DFT results

MoGeC₂ (P3m1), (11-20) face, 4.8 Å thin film | DFT-r2SCAN | workfunction 4.66 eV
TaNbAsP (Imm2), (010) surface, 3.4 Å film | DFT (LDA) (remark: doubtful) | workfunction 5.14 eV